DFT results

At the DFT-PBE level, ordered Sn₀.₂₅Si₀.₂₅Ge₀.₅ (space group I4̄2d, #122) (-3% isotropic strain within the (001) plane) shows a hole effective mass (harmonic mean over directions) of 0.089 m₀.